DFT results

A Ga atom (bonded to 4 O; 3.30 Å from the defect) at interstitial H (charge -1; as a hydroxyl; nearest metals Ga at 2.4 Å, In at 2.4 Å, Ga at 2.5 Å, Zn at 2.6 Å and Ga at 2.7 Å) in amorphous phase of In-Ga-Zn-O with 1:4:1 cation stoichiometry was studied in r2SCAN (remark: not checked against measurements; a learned potential made the glass; metals trap two of the electrons, and in HSE06 such forms are almost never as stable as charge +1; without the cell's charged background, about 0.2 eV higher per unit of positive charge; with the core hole its sign may differ), where its initial-state ΔBE(Ga 1s) vs. the Ga mean in the defect-free film equals 0.23 eV and its initial-state ΔBE(Ga 1s) vs. the same atom without the defect equals 0.03 eV.